Q: What does GFN1-xTB (tight binding) give for rhombohedral Al<sub>4</sub>InP<sub>5</sub> (R3m, rhombohedral)?
A: The shear modulus (Hill average) is 33.35 GPa, the Young's modulus (Hill average) is 86.21 GPa, the elastic constant C11 is 118.1 GPa, the elastic constant C12 is 46.34 GPa, the elastic constant C13 is 40.38 GPa and the elastic constant C33 is 132.6 GPa.

Q: What does HSE06 give for orthorhombic PtTa<sub>5</sub> (Cmmm, orthorhombic)?
A: The volume is 17.4 Å³ per atom.

Q: What does r2SCAN give for hexagonal InZnZr (P6<sub>3</sub>/mmc, hexagonal) (remark: doubtful)?
A: The Drude plasma energy (in the basal plane) is 3.316 eV.

Task: estimate the HSE06 result for InGa5Sb6 (R3).
Answer: computed band gap 0.50 eV

Task: estimate the vdW-DF3-opt1 result for orthorhombic Nb<sub>5</sub>Si (Cmmm, orthorhombic).
Answer: density of states within about 0.4 eV of the Fermi level 0.880 states/eV per atom

Task: estimate the LDA result for trigonal Cu<sub>3</sub>Ge<sub>2</sub>Ir<sub>4</sub> (P-3m1, trigonal).
Answer: density of states within about 0.2 eV of the Fermi level 0.531 states/eV per atom

Task: estimate the r2SCAN result for tetragonal CaIrSn (P4/nmm, tetragonal) (+1.5% biaxial strain parallel to (001)).
Answer: density of states within about 0.2 eV of the Fermi level 0.465 states/eV per atom, energy relative to the unstrained cell 5.561 meV/atom and mean in-plane stress, positive in tension 2.471 GPa

Task: estimate the r²SCAN+rVV10 result for Al3P2As (P3m1) (+1.5% uniaxial strain along [1-100]).
Answer: computed band gap 1.57 eV